Calculated properties

At the r2SCAN+rVV10 level, MgSc2O in R-3m, #166 shows a volume of 17.1 Å3/atom.

At the DFT-PBEsol level, Zr4N3 in C2/m shows a volume of 13.5 Å3/atom.

At the r2SCAN+rVV10 level, Tb2CaSe4 in Pnma, #62 shows a volume of 26.7 Å3/atom.

According to DFT (r2SCAN), Rh2NiMg3 in Cmmm, #65 has a volume of 14.5 Å3/atom.

According to DFT-PBEsol, Cr7Zr6 in R-3m, #166 has a volume of 15.8 Å3/atom.

According to DFT (r2SCAN), Ni2Mg3Si2 in Immm, #71 has a volume of 15.5 Å3/atom.

According to DFT-PBEsol, Al3Zr3C5 in P6_3/mmc, #194 has a volume of 12.0 Å3/atom.

At the hybrid DFT (HSE06) level, ordered Ge0.5Si0.5O2 in I-4, #82 shows a volume of 15.7 Å3/atom.